Simulation summary

HSE06 hybrid DFT run on zinc-blende BeS in F4̄3m, (001) in-plane biaxial strain of +2%, no out-of-plane cell relaxation finished: average electron effective mass = 0.36 m0
rVV10 run on C₈H₂₆Al₂N₄ in P1̄, under 3 GPa pressure finished: average electron effective mass = 1.25 m0
DFT-LDA run on SrYF₅ in P4/mmm finished: average electron effective mass = 0.74 m0
optPBE-vdW run on PbMg₂Zn₂SeTe₄ in Cm finished: average electron effective mass = 0.25 m0
GLLB-SC run on K₂PdHg₂Cl₈ in C2/m, under biaxial strain of +1.5% in the (100) plane (remark: doubtful) finished: average electron effective mass = 2.51 m0
DFT-LDA run on Sn₃Pb₅O₈ in I4mm finished: average electron effective mass = 0.25 m0
DFT (PBEsol) run on In₂O₃ in C2/m, under 5 GPa pressure finished: average electron effective mass = 0.13 m0; vs experimental value: In2O3 (cubic, Ia-3) at ambient pressure: electron mass 0.3 m_e
HSE06+D3(BJ) run on C₄H₅N₃O₅ in P1̄, (001) in-plane biaxial strain of -3.6%, no out-of-plane cell relaxation (remark: doubtful) finished: average electron effective mass = 5.86 m0
BEEF-vdW run on C₇H₁₀Se₅ in P1 (remark: doubtful) finished: average electron effective mass = 3.18 m0
LAK run on Al₆AsP₅ in Cm, under uniaxial strain of +1% in the [001] direction finished: average electron effective mass = 0.35 m0
mBEEF run on TiPd₂O₆ in P3̄1m finished: average electron effective mass = 0.70 m0
r2SCAN+D3(BJ) run on HgTeSe₂ in C2/m (remark: doubtful) finished: average electron effective mass = 0.24 m0
r2SCAN meta-GGA run on La₂Bi₄O₈BrCl in I4/mmm finished: average electron effective mass = 0.29 m0
rSCAN run on zinc-blende SiGe in F-43m, +1% uniaxial strain along [001] finished: average electron effective mass = 0.27 m0
TASK run on AgLiWO₄ in I4̄ (remark: doubtful) finished: average electron effective mass = 1.00 m0
r2SCAN+D4 run on ordered Mg₀.₅Zn₀.₅Se in R3m finished: average electron effective mass = 0.16 m0
DFT (PBEsol) run on HfZrO2Se2 in Pmm2 finished: average electron effective mass = 0.21 m0
GFN1-xTB (tight binding) run on GeSi₁₃ in Cm, under uniaxial strain of +1.6% in the [010] direction (remark: doubtful: the gap is so narrow that the bands may be inverted) finished: average electron effective mass = 0.34 m0
DFT (PBEsol) run on Ca₃YNP₂ in Immm, +1.5% axial strain along [001] at fixed cross-section finished: average electron effective mass = 0.24 m0
r2SCAN meta-GGA run on MgCdHg₂S₄ in R3m finished: average electron effective mass = 0.10 m0
vdW-DF-C09 run on Cd₂MgZn₃S₆ in Pm finished: average electron effective mass = 0.17 m0
rVV10 run on C8H6I4 in P-1, at 6 GPa finished: average electron effective mass = 2.38 m0
DFT (PBEsol) run on Tl₄MnHfF₁₂ in R3̄m, under 6 GPa pressure (remark: doubtful) finished: average electron effective mass = 7.22 m0
DFT (PBEsol) run on NaAu₃ZrTe₄ in P4̄2m, under biaxial strain of -2.4% in the (100) plane finished: average electron effective mass = 0.32 m0
DFT (PBEsol) run on Mg₄MnCd₃S₄Te₄ in Cm, +4.5% axial strain along [010] at fixed cross-section finished: average electron effective mass = 0.17 m0
HSE06+D3(BJ) run on PdTe₂Br₆ in P1̄, under 8 GPa pressure finished: average electron effective mass = 0.45 m0
DFT (PBEsol) run on Pb₂LiCuS₂F₂ in P4̄m2, under biaxial strain of -2.4% in the (001) plane (remark: doubtful) finished: average electron effective mass = 0.32 m0
DFT (PBEsol) run on Ba₅TaSb₃O₁₅ in P3m1, at the lattice parameters of Sr₅TaSb₃O₁₅ finished: average electron effective mass = 0.44 m0
DFT (PBEsol) run on Pb₃O₂Br₂ in C2/m (remark: doubtful) finished: average electron effective mass = 0.34 m0
OFR2 run on Zn₂Ge₃O₈ in C2/m finished: average electron effective mass = 0.26 m0
MS2 run on cubic BaSnO₃ finished: average electron effective mass = 0.18 m0; vs experimental value: BaSnO3 (cubic perovskite, Pm-3m): electron mass 0.19 m_e (film, 1.6e+19 carriers per cm³, at or below this carrier density)
WC run on CdCr₂SnO₆ in R3 finished: average electron effective mass = 0.45 m0